Calculated properties

initially bare anatase TiO2(001), after adsorbing 5.5 HBr per nm², removal of one surface atom as TiBr4(g), 1.28 nm² cell by rev-vdW-DF2//r2SCAN+rVV10 (remark: not checked against measurements; a rebuilt layer, which a real surface needn't reach; an upper bound; the starting surface has a lower form) => removal energy (at the easiest site found, with any ligands taken from the surface) 2.72 eV
polar orthorhombic (Pca21) HfO2 with N on 3.12% of the anion sites and compensating vacancies on 1.56% of the O sites, (001) film at -2% biaxial strain, Hf32O61N2 cell, uniform polarization reversal with oxygen crossing the cation planes, through Pbcm by DFT (LDA) (remark: not checked against measurements) => switching barrier 156.9 meV per formula unit, energy of the reversed state relative to the start, with the dopants left in place 21.8 meV per formula unit, spontaneous polarization (half the charge switched along c) 67.0 μC/cm²
4H-SiC, native carbon interstitial neighboring carbon on the silicon site, 4H polytype, charge -1, spin 1/2, on the quasi-cubic site of Si, about Cs symmetry, nucleus: C with 3 C at 1.43 to 1.54 Å, part of the defect and with the most spin by r2SCAN on HSE06 geometries (remark: in a test radical the isotropic part was over 25% off the all-electron value) => isotropic ¹³C hyperfine coupling a 141 MHz, axial ¹³C hyperfine coupling b (A∥ = a + 2b) 63.8 MHz
monoclinic ZrO2 (P21/c), Mg on Zr's site next to Ta on Zr's site, in its lowest form at each charge by DD-r2SCAN (remark: not checked against measurements) => relaxation volume (charge -1, Fermi level at the valence band top) -2.8 Å³, relaxation volume (charge -1, Fermi level at the conduction band bottom) -3.1 Å³, slope of the formation energy with tensile biaxial strain in the (001) plane (charge -1, Fermi level at the valence band top) 89 meV/%, slope of the formation energy with tensile strain under uniaxial stress along [100] (charge -1, Fermi level at the valence band top) -20 meV/%
monoclinic HfO2 (P21/c), interstitial Fe, net spin 4 μB at charge +2 and 3 μB at charge +1 by HISS (remark: such values missed their lab check) => relaxation energy (charge +2, from the geometry of charge +1) 1.02 eV, Huang Rhys factor (charge +2, from the geometry of charge +1) 23, effective phonon energy (charge +2, along the +2/+1 configuration coordinate) 38 meV, relaxation energy (charge +1, from the geometry of charge +2) 0.99 eV, Huang Rhys factor (charge +1, from the geometry of charge +2) 23, effective phonon energy (charge +1, along the +2/+1 configuration coordinate) 36 meV
SiCl2CH2CHCH2(a) → SiClCH2CHCH2(a) + Cl(a) on CoSi2(110)-Co/Si by harmonic transition-state theory on optB88-vdW//rev-vdW-DF2 (remark: the same calculation in rev-vdW-DF2 missed its lab check on barriers) => log10 of the forward rate constant in s⁻¹ (200 °C) 11.3, log10 of the forward rate constant in s⁻¹ (300 °C) 11.6, log10 of the forward rate constant in s⁻¹ (400 °C) 11.7
Mo-decorated Σ5 (210)[001] symmetric tilt GB in face-centred cubic Cu, substituting for Cu, 3.5 solute atoms per nm² by PBEsol + Landauer transport (remark: the same calculation in r2SCAN missed its lab check on pure metals' clean boundaries; what a magnetic solute adds depends strongly on the functional; the functionals differ on the solute's moment; may not be converged; its magnetic state is unsure) => specific resistance added to the clean boundary's 0.631 fΩ m², specific resistance 0.771 fΩ m², mean electron reflection probability 47.2 %, Landauer conductance per area 0.6125 ×10¹⁵ S/m²
(101) surface of α-cristobalite SiO2 with 4.9 Q³ silanols/nm², band of the skeletal bend at CH bonded to two C and Zr (the lower in wavenumber of 2 such; 2 modes per cell) at the reacting site after the step O-SiMe3* + ZrCp(NMe2)3 → O-Zr(C5H5)(NMe2)2* + SiMe3(NMe2) (earlier: SiMe3(NMe2) binds at O-H and loses NMe2 as HNMe2), 1.6 nm² cell by r2SCAN+rVV10 (remark: such values missed their lab check in r2SCAN+rVV10; the product may have lower forms) => harmonic wavenumber (intensity-weighted mean) 628 cm-1, harmonic wavenumber with D in place of H 548 cm-1
Fe at the coincidence interface of Ru(0001) with Ti-terminated TiN(111), one solute atom per 1.01 nm², matched at 16:13 surface cells, rotated by 13.9°, TiN strained by 0.3% and 0.3% by DFT-r2SCAN (remark: not checked against measurements; an idealized interface, with no sites tried inside the TiN; the conductor would break within itself first) => free-surface segregation energy from a substitutional site in bulk Ru (negative if bound) (solute on the TiN fracture surface) 0.45 eV
hydroxylated α-Al2O3(1-102), with 4.1 terminal OH and 4.1 bridging OH per nm², band of the symmetric Si-C stretch of CH3 bonded to Si (one mode per cell) at the reacting site after the step O-H* + SiMe3(NMe2) → O-SiMe3* + HNMe2, 1.2 nm² cell by r2SCAN+rVV10 (remark: not checked against measurements; the product may have lower forms) => infrared intensity (per cell, field normal to the surface) 1.6 km/mol
intergranular diffusion of Ti along the Σ9 (114)[1-10] symmetric tilt boundary in bcc Mo by RPBE (remark: the same calculation in r2SCAN missed its lab check) => activation energy including any defect formation (along [1-10]) 2.56 eV, activation energy including any defect formation (along [22-1]) 2.96 eV, activation energy in the easiest direction minus the bulk's -1.53 eV, activation energy in the easiest direction minus the bulk's, plus the segregation energy -1.79 eV
otherwise clean AlSb(110) surface, reaction C2H5* + H* → C2H6(g) (recombinative desorption) at two bonded surface atoms (Al-C2H5 and Sb-H), 1.61 nm² cell by rev-vdW-DF2//r2SCAN+rVV10 (remark: not checked against measurements) => reaction energy (to the separated products) -0.19 eV, reaction energy (to the adsorbed products, before desorption) -0.41 eV, desorption energy of the gaseous product 0.22 eV
p(2×2)-reconstructed clean Si(100) with buckled dimers, one impact of a neutral 25 eV F atom, incident along the normal, on a line that passes 1.79 Å from Si at the top and 0.84 Å from Si 1.4 Å below the top, slab at 0 K, at the moment of the greatest force on the projectile by DFT-r2SCAN (remark: not checked against measurements; one trajectory, not a mean) => potential energy (relative to the slab at rest and the projectile far away) 5.19 eV
O interstitial in amorphous In-Ga-Zn-O (In:Ga:Zn = 1:2:1), at a site where it rests at charge 0 as a peroxide ion, with O bonded to Ga at 1.87 Å, Zn at 2.22 Å, and O bonded to Zn at 1.96 Å, In at 2.15 Å by DFT-r2SCAN (remark: a learned potential made the glass; not checked against measurements, and a related check on crystals missed; a single hole may be bound too weakly; one site in one model; includes a lasting rearrangement of the glass) => transition level below conduction band (0/-1) 0.76 eV, transition level above valence band (0/-1) 0.92 eV
zinc-blende Si0.5Ge0.5 (F-43m), substitutional iron impurity at the silicon site, an ordered alloy, charge -1, spin 5/2, about Td symmetry, nucleus: Ge with 3 Si at 2.39 Å and 1 Fe at 2.43 Å, 2.43 Å from the atom with the most spin, mean of 4 alike by DD-PBE0 on HSE06 geometries (remark: the ground state is unsure) => net spin on the atom (in its Voronoi cell) 0.116 electrons
Ge vacancy near the HfO2/Ge(001) interface, 4.7 Å into the Ge from interface 1, the upper (001) face of Ge against HfO2, at a site bonded to 4 Ge by DFT-HSE06 (remark: one site in one model) => net spin moment (charge state -3) 1 μB, shortest distance across the vacancy, Ge-Ge (charge state -3) 3.03 Å, largest Hirshfeld spin of one atom, on Ge (charge state -3) 0.18 μB
SiHI2* on Si-terminated RhSi(011) (MnP prototype, b < a < c) at a preadsorbed I coverage of 8.2 nm⁻², 1.58 nm² cell by optB88-vdW//rev-vdW-DF2 (remark: the same calculation in rev-vdW-DF2 missed its lab check on clean surfaces; the layer rearranges into a higher form than its reference, and a lower one may exist) => formation energy (against HI(g), SiH4(g) and H2(g)) -0.48 eV
ordered Hf0.5Zr0.5O2 (Pc), substitutional titanium impurity at the hafnium site neighboring a substitutional magnesium impurity at the hafnium site, polar orthorhombic phase, Hf and Zr in alternate (001) planes, charge -1, spin 1/2, about C1 symmetry, nucleus: O with 2 Hf at 2.02 to 2.21 Å and 1 Zr at 2.16 Å, 2.64 Å from the atom with the most spin by DFT-HSE06 (remark: this charge is never the stable one) => net p spin on the atom (in its PAW sphere) 0.052 electrons
a Si dangling bond (backed by three Si) near the interface of SiO2 on Si0.75Ge0.25(001) strained to Si, 0.8 Å into the Si0.75Ge0.25 from interface 2, total charge 0, reaction: Si• + HCl → Si-Cl + H by RPBE (remark: one path at one site in one model; not checked against measurements) => reaction energy from separated reactants to separated products 1.78 eV
amorphous In-Ga-Zn oxide (In:Ga:Zn = 2:1:2), Ga atom (bonded to 4 O; 3.44 Å from the defect) at interstitial H (charge -1; as H on metal; nearest metals Zn at 1.7 Å, Zn at 1.8 Å, In at 3.0 Å, Ga at 3.0 Å and In at 3.2 Å) by DFT-r2SCAN (remark: such values missed their lab check; a learned potential made the glass; usually not the lowest form at this charge) => quadrupole coupling C_Q of ⁷¹Ga 9.6 MHz, field-gradient asymmetry η 0.68
cyclo[CCCCCHCH] adsorbed on Si/Ti-terminated Ti5Si3(0001) by RPBE//rev-vdW-DF2 (remark: the same calculation in rev-vdW-DF2 missed its lab check; the program warned about an electronic state) => formation energy (against CH4(g) and H2(g)) 9.08 eV
Ru(CH3)F4 adsorbed on Al/Ru-terminated RuAl(110) by r2SCAN+rVV10//rev-vdW-DF2 (remark: the same calculation in rev-vdW-DF2 missed its lab check; some starts fell apart, so it may be short-lived; the slab's lower magnetic state isn't used) => formation energy (against Ru(s), CH4(g), HF(g) and H2(g)) -0.90 eV
Ti2N (P42/mnm), vacancy-assisted niobium migration, on Ti's site, paired with a vacancy of Ti, rich limits set by the pure elements or spontaneous vacancies, ignoring other compounds by RPBE on r2SCAN geometries (remark: the same calculation in r2SCAN missed its lab check; diffusion in real samples may be far faster) => activation energy of diffusion with equilibrium vacancies (Ti-rich) 6.03 eV, activation energy of diffusion with equilibrium vacancies (N-rich) 4.26 eV
gas-phase ligand exchange TiCpCl3 + AlCl3 → TiCl4 + AlCpCl2 by transition-state theory with Eckart tunneling on PBE0-D3(BJ)//ωB97X-D3(BJ) (remark: not checked against measurements) => log10 of the rate constant in cm³ molecule⁻¹ s⁻¹ (100 °C, high-pressure limit) -27.0, log10 of the rate constant in cm³ molecule⁻¹ s⁻¹ (200 °C, high-pressure limit) -24.7, log10 of the rate constant in cm³ molecule⁻¹ s⁻¹ (300 °C, high-pressure limit) -23.2, log10 of the rate constant in cm³ molecule⁻¹ s⁻¹ (400 °C, high-pressure limit) -22.1